Computed values

At the vdW-DF3-opt1 level, Au₃Sn in Pmmn shows a near-Fermi-level density of states (DOS, window half-width ≈ 0.2 eV) of 0.248 states/eV per atom.
At the AM05 level, Mg2CdBN3 in P63/mmc shows a volume of 13.9 Å3/atom.
At the DFT-PBEsol level, scheelite-type calcium molybdenum oxide in I4₁/a (+1.6% biaxial strain in the (100) plane, other dimensions held) shows a m_h* (harmonic average over directions) of 2.158 m_e, a strain energy E_s of 3.001 meV atom⁻¹ and a half-trace of the in-plane stress tensor (compression negative) of 2.724 GPa.
At the DFT-PBEsol level, cesium tribromocuprate(II) in I4/mmm (+2.4% uniaxial strain along [001], other dimensions held) shows a calculated direct band gap of 0.232 eV.
According to DFT (LDA), FePt₄Zn in P4/mmm has a near-Fermi-level density of states (DOS, window half-width ≈ 0.2 eV) of 0.655 states/eV per atom, a spin polarisation near the Fermi level of -3.73 %, an isotropic shear modulus μ (Hill approximation) of 93.15 GPa, a Hill-averaged Young's modulus of 249.4 GPa, a single-crystal elastic constant C11 of 440.6 GPa and a single-crystal elastic constant C12 of 140.6 GPa.
At the DFT-HSE06 level, Cu₅Co₇ in P3m1 (on the lattice of Rh5Co7) shows a calculated E_g of 0.00 eV.
According to HSE12s, K₂RuF₆ in P-3m1 has a largest local magnetic moment (spin contribution) of 1.722 μ_B.
At the DFT-HSE06 level, ZrRuSi in P-62m (+4.5% uniaxial strain along [11-20]) shows a calculated E_g of 0.00 eV. Measurements on unstrained ZrRuSi (Fe2P type, P-62m) find a band gap of 0 eV (a metal, no gap).
According to MS1, ordered Cu₂ZnSi₀.₅Ge₀.₅S₄ in Amm2 has a calculated direct band gap of 0.989 eV.
At the HSEsol level, AgZn2GaO4 in I-42m (at 16 GPa) shows a calculated E_g of 1.51 eV.
According to PET-OMat-S (machine-learned potential), MoTeSe in Pmn21 has a volume of 21.8 Å3/atom.
According to MACE-MPA-0 (machine-learned potential), Co₃Ag₇ in C2/m (remark: without LO-TO splitting) has a top zone-centre optical mode of 180 cm⁻¹.
According to SCAN, PbGe₁₄Si in P3m1 has a near-Fermi-level density of states (DOS, window half-width ≈ 0.4 eV) of 0.101 states/eV per atom.
According to DFT-PBEsol, Co₄NiCu₅ in Cm (+1.2% biaxial strain in the (100) plane) has a net magnetic moment μ of 0.66 μB per atom.
According to r²SCAN+SOC, IrCoZn₂ in P4/mmm has a net magnetic moment μ of 0.35 μB per atom.
At the PET-OMat-S (machine-learned potential) level, TiTa₂Mo in F-43m shows a lowest Γ-point phonon frequency excluding acoustic modes (imaginary reported as negative) of 112.1 cm⁻¹.
According to optB88-vdW, Rb₂CaMgBi₂ in P-4m2 has a Debye temperature Θ_D from the average sound velocity of 151.7 K.
According to DFT-r2SCAN, MnPd₃Ni₄ in Immm has a near-Fermi-level density of states (DOS, window half-width ≈ 0.2 eV) of 0.835 states/eV per atom, a spin polarisation near the Fermi level of -74.99 % and a largest local magnetic moment (spin contribution) of 4.031 μ_B.
At the DFT-PBEsol level, Mn5Zn in Cmmm (on the lattice of Mn5Al) shows a net magnetic moment μ of 0.48 μB per atom.
According to DFT-HSE06, Ca2IrZnC in P4/mmm (at 10 GPa) has a calculated E_g of 0.00 eV.
At the PET-OMat-S (machine-learned potential) level, MnPt₂Al in Cmmm (remark: not the ground state) shows a bulk elastic modulus of 150 GPa.
According to TM, ordered Hg₀.₅Mg₀.₅Se in Cmc2₁ (on the lattice of CdMgSe2) has a m_h* (harmonic average over directions) of 0.551 m_e.
According to DFT-HSE06, ordered NaTa₀.₇₅Nb₀.₂₅O₃ in Im-3m has a calculated direct band gap of 3.509 eV.
According to DFT-PBEsol, MnNi7 in Im-3m (on the lattice of MnFe7) has a near-Fermi-level density of states (DOS, window half-width ≈ 0.2 eV) of 1.534 states/eV per atom, a spin polarisation near the Fermi level of -48.36 % and a largest local magnetic moment (spin contribution) of 3.246 μ_B.